First-principles data

| crystal | symmetry | case | method | remark | ordinary R$_{H}$ (B ∥ a, B → 0, 295 K) [×10⁻¹⁰ m³/C] | R$_{H}$ (ordinary, B → 0, B ∥ c, T = 295 K, negative if electron-like) [×10⁻¹⁰ m³/C] | orientationally averaged weak-field ordinary Hall coefficient at 295 K [×10⁻¹⁰ m³/C] |
|---|---|---|---|---|---|---|---|
| Zr$_{3}$O | R32 | r2SCAN-optimized geometry | HSE06 + Boltzmann transport with a constant mean free path | the same calculation in r2SCAN missed its lab check; so anisotropic that a polycrystal's value can lie far from the mean | -8.24 | -5.59 | -7.36 |
| CaCdGe | P-62m | r2SCAN structure | r2SCAN + SOC + Boltzmann transport with a constant relaxation time | the same calculation in r2SCAN missed its lab check on Hall coefficients for a constant mean free path; its Fermi surface is small, so slight doping could change this greatly; a component's sign depends on the scattering that is assumed | -68.9 | -83.1 | -73.6 |